Simulation summary

NiLiAs (F-43m, cubic); r2SCAN; formation energy -0.39 eV atom⁻¹
KNaCdSnS4 (I-4, tetragonal); PET-OMat-S (machine-learned potential); formation energy -0.84 eV atom⁻¹
TiSi2 (Cmmm); RPA@r2SCAN (remark: doubtful: it includes the strain energy of another functional's geometry); formation energy -0.34 eV atom⁻¹; vs expt.: TiSi2 (orthorhombic, Fddd): formation enthalpy = -42.9 kcal/mol
Au7AgCuSn3 (Imm2); LAK (remark: doubtful: it includes the strain energy of another functional's geometry); formation energy 0.12 eV atom⁻¹
Li2CuAsS4 (Pc); r2SCAN; formation energy -0.76 eV atom⁻¹
YAlTa2O8 (I-4, tetragonal); mBEEF (remark: doubtful: it includes the strain energy of another functional's geometry); formation energy -3.22 eV atom⁻¹
InB2N3 (P63/m, hexagonal); LDA (remark: doubtful: it includes the strain energy of another functional's geometry); formation energy -0.81 eV atom⁻¹
Y3Ni3Zn2N2 (R-3m); HSE06; formation energy -0.45 eV atom⁻¹
SrGe2Sb2 (R-3m, rhombohedral); PBEsol; formation energy -0.31 eV atom⁻¹
Ta4MoFe3 (I4/mmm); PBEsol; formation energy -0.17 eV atom⁻¹
LiNbRuSi (F-43m, cubic); SG4; formation energy -0.56 eV atom⁻¹
MnCoSn (Cmcm, orthorhombic); r2SCAN; formation energy -0.03 eV atom⁻¹
Hf2Pd2SiGe3 (Amm2, orthorhombic); r2SCAN+rVV10; formation energy -0.44 eV atom⁻¹
cubic spinel MgMn2O4 (Fd-3m); LDA (remark: doubtful: it includes the strain energy of another functional's geometry); formation energy -2.10 eV atom⁻¹
A15 V3Sn; LDA; formation energy -0.10 eV atom⁻¹; vs expt.: formation enthalpy = -0.173 eV/atom (cubic, 298 K)
Mg3SnSe2Te2 (P4/mmm, tetragonal); PBEsol; formation energy -0.79 eV atom⁻¹
C2H8Cl2N4Te2Zn (P-1, triclinic); TM (remark: doubtful: it includes the strain energy of another functional's geometry); formation energy -0.28 eV atom⁻¹
K2PbBr4 (C2/m, monoclinic); PET-MAD-S 1.6 (machine-learned potential); formation energy -1.70 eV atom⁻¹
Cs2HfClBr5 (I4mm, tetragonal); r2SCAN; formation energy -2.10 eV atom⁻¹
CdPbMg2O4 (Pmm2, orthorhombic); r2SCAN+rVV10; formation energy -1.78 eV atom⁻¹
MgNdNi2P2 (P-3m1, trigonal); PBEsol; formation energy -0.93 eV atom⁻¹
TiSTe (R-3m, rhombohedral); r2SCAN-L (remark: doubtful: it includes the strain energy of another functional's geometry); formation energy -1.14 eV atom⁻¹
Na2InGaTe4 (I-42m, tetragonal); HSE06; formation energy -0.68 eV atom⁻¹
SnMo2S4Te2 (P3m1); r2SCAN+D3(BJ); formation energy -0.45 eV atom⁻¹